r2SCAN run on half-Heusler HfCoSb (F-43m) finished: formation energy = -0.69 eV per atom
r²SCAN+U run on chromium niobate (C2/m) finished: formation energy = -2.75 eV per atom
r2SCAN run on SrGe₃Si₄ (R3̄m) finished: formation energy = -0.18 eV per atom
r²SCAN+rVV10 run on ordered YSe₀.₇₅S₀.₂₅ (Pm3̄m), no spin finished: formation energy = -2.08 eV per atom
r²SCAN+rVV10 run on Ag₃Ru₄Te₈SBr (P2₁) finished: formation energy = -0.33 eV per atom
r2SCAN run on titanium dinitride (I4/mmm) finished: formation energy = -1.18 eV per atom
r2SCAN run on PtSnO4 (P-421m) finished: formation energy = -1.23 eV per atom
r²SCAN+U run on Hg2Ni3O8 (C2/m) finished: formation energy = -0.63 eV per atom
r2SCAN run on BaLu2S4 (Pnma) finished: formation energy = -2.43 eV per atom
r2SCAN run on Y₂ON (I4₁/amd) finished: formation energy = -2.58 eV per atom
vdW-DF3-opt2 run on Ta2Pb2CS2 (R-3m) finished: formation energy = -0.71 eV per atom
r²SCAN+rVV10 run on Na6Tl(N3)7 (R-3) finished: formation energy = -0.09 eV per atom